| Compound | System | Method | Remark | Result |
|---|---|---|---|---|
| Si(111) whose top-layer Si atoms each carry one H | etch step (*Si)GeBr3 + Br(g) → *Si• + GeBr4(g) (Br• breaking the last Ge-Si back bond, from the Ge side), lateral cell area of 1.15 nm² | r²SCAN+rVV10 | the saddle covers only a later part of the step; without the halogen atom's spin-orbit coupling | ΔZPE‡ (separated reactants → TS) -0.02 eV |
| amorphous phase of Si2N2O | reaction Si-O + H2O → Si-OH + H-O of one molecule with one Si-O bond, one bond chosen as representative, 1.61 Å long, coordination 3 O + 1 N at the attacked Si and 2 Si at the leaving O, angle at that O 122° | r²SCAN+rVV10 | a learned potential made the glass; the attacked bond doesn't fully break | ΔZPE‡ relative to the separated gas molecule and glass host 0.04 eV |